At the PET-OMat-S (machine-learned potential) level, Fe3Ga [Immm] (+1% uniaxial strain along [010]) shows a lowest optical phonon at the zone centre (negative if imaginary) of 142.9 cm⁻¹.
At the r²SCAN level, Pd2AuZn3 [P4/mmm] (+0.5% biaxial strain in the (001) plane) shows a lowest optical phonon at the zone centre (negative if imaginary) of 59.50 cm⁻¹.
According to SevenNet-0 (machine-learned potential), CaPdF5 [C2/c] has a lowest optical phonon at the zone centre (negative if imaginary) of -211.6 cm⁻¹.
According to PET-MAD-S 1.6 (machine-learned potential), In7N2P4As [R3m] (-2.25% uniaxial strain along [11-20], other dimensions held) has a lowest optical phonon at the zone centre (negative if imaginary) of 27.88 cm⁻¹.
According to GGA-PBEsol, Li2Au2SnPbO4 [C2] has a lowest optical phonon at the zone centre (negative if imaginary) of -26.84 cm⁻¹.
At the GGA-PBEsol level, CN [Pnnm] (-4.5% biaxial strain in the (010) plane) shows a lowest optical phonon at the zone centre (negative if imaginary) of 363.5 cm⁻¹.
According to GGA-PBEsol, CaLa2In [P4/mmm] has a lowest optical phonon at the zone centre (negative if imaginary) of 70.01 cm⁻¹.
At the PET-OMat-S (machine-learned potential) level, InTi2C [R3m] shows a lowest optical phonon at the zone centre (negative if imaginary) of 86.50 cm⁻¹.
According to WC, Rb2LiYI6 [Fm-3m] (on the lattice of Cs2LiYI6) has a lowest optical phonon at the zone centre (negative if imaginary) of -25.60 cm⁻¹.
At the optB88-vdW level, VF3 [Pm-3m] shows a lowest optical phonon at the zone centre (negative if imaginary) of 178.1 cm⁻¹.
According to GGA-PBEsol, Ta2Si3C5 [P3m1] (-2.25% uniaxial strain along [0001], other dimensions held) has a lowest optical phonon at the zone centre (negative if imaginary) of 58.67 cm⁻¹.
At the vdW-DF level, hydrogen [Pa-3] (at 4 GPa) shows a lowest optical phonon at the zone centre (negative if imaginary) of 95.49 cm⁻¹.
At the GGA-PBEsol level, Ti2InN [R-3m] shows a lowest optical phonon at the zone centre (negative if imaginary) of 105.3 cm⁻¹, a resistivity from phonons at 300 K (in the basal plane) of 50.04 μΩ cm, a resistivity from phonons at 300 K (along c) of 46.18 μΩ cm, an electron-phonon coupling constant λ of 1.123 and an electrons' mean free path at 300 K of 4.867 nm.
At the GGA-PBEsol level, Fr2Li3I2Br3 [C2/m] shows a lowest optical phonon at the zone centre (negative if imaginary) of -92.82 cm⁻¹, a mean electronic relative permittivity of 3.266 and a long-wavelength refractive index (mean over directions) of 1.807.
According to MACE-MPA-0 (machine-learned potential), CaCu2Sn2 [C2/m] (-1.5% uniaxial strain along [001], other dimensions held) has a lowest optical phonon at the zone centre (negative if imaginary) of 81.06 cm⁻¹.
At the Stillinger-Weber (force field) level, CdHg3Te4 [R3m] (at 0.5 GPa) shows a lowest optical phonon at the zone centre (negative if imaginary) of 27.27 cm⁻¹.